Computed values

According to HSE, a regular Si-Si bond with added H and OH near the interface of SiO2 on Si0.75Ge0.25(001) strained to Si (1.6 Å into the Si0.75Ge0.25 from interface 1) (remark: one site in one model; one charge is only metastable; a lower structure may be missing; its depth differs with its charge; this method missed its lab check) has an E(+2/+1) − EV, with EV of Si₀.₇₅Ge₀.₂₅ of -0.02 eV, an E(+2/0) − EV, with EV of Si₀.₇₅Ge₀.₂₅ of -0.32 eV and an E(+1/0) − EV, with EV of Si₀.₇₅Ge₀.₂₅ of -0.61 eV.